Calculated properties

Crystal; System; Method; ECN of Cl; Mean bond length around Cl [Å]
P42/nmc-phase ZrO2 whose cation sites are 3.12% Y and whose anion sites are 1.56% Cl; unstressed, disorder represented by a single Zr31YO63Cl quasirandom cell; r2SCAN+rVV10; 3.5; 2.531